Computed values

r2SCAN with semicore states predicts that an O atom (bonded to 1 In and 2 Ga at 1.85 to 2.26 Å) in amorphous In-Ga mixed oxide with a molar In-to-Ga ratio of 1:2 (sample 3, generated by quenching, no defect introduced) (remark: such values missed their lab check; a learned potential made the glass) has an oxygen-17 quadrupolar coupling C_Q of 6.03 MHz. HSE06 on r2SCAN geometries predicts that an O atom (bonded to 3 Ga; 3.03 Å from the defect) at an O vacancy with one H 3.5 Å away (charge -1; as H on metal; the missing O was bonded to 2 Ga and 1 Zn; the metals nearest to the vacant site are Ga at 1.3 Å, Ga at 1.8 Å, Zn at 2.1 Å, Ga at 3.2 Å and Ga at 3.5 Å) in amorphous Ga-Zn mixed oxide with a molar Ga-to-Zn ratio of 2:1 (remark: such values missed their lab check; a learned potential made the glass; metals trap two of the electrons) has an oxygen-17 quadrupolar coupling C_Q of 4.59 MHz. HSE06 on r2SCAN geometries predicts that an O atom (bonded to 4 Zn; 3.10 Å from the defect) at an O vacancy (charge 0; the missing O was bonded to 4 Zn; nearest metals Zn at 1.6 Å, Zn at 1.7 Å, Zn at 1.8 Å, Zn at 2.5 Å and In at 3.0 Å) in amorphous In-Zn oxide (In:Zn = 1:5) (remark: such values missed their lab check; a learned potential made the glass; it may ionize in a larger cell) has an oxygen-17 quadrupolar coupling C_Q of 3.72 MHz. r2SCAN gives an O atom (bonded to 3 Ga; 2.55 Å from the defect) at an O vacancy holding one H (charge -1; as H on metal; the missing O was bonded to 3 Ga; nearest metals Ga at 1.8 Å, Ga at 1.8 Å, Ga at 2.5 Å, Ga at 3.4 Å and Ga at 3.7 Å) in amorphous Ga-Zn mixed oxide with a molar Ga-to-Zn ratio of 5:1 (remark: such values missed their lab check; a learned potential made the glass; metals trap two of the electrons) an oxygen-17 quadrupolar coupling C_Q of 5.24 MHz and a quadrupole asymmetry parameter η of 0.54.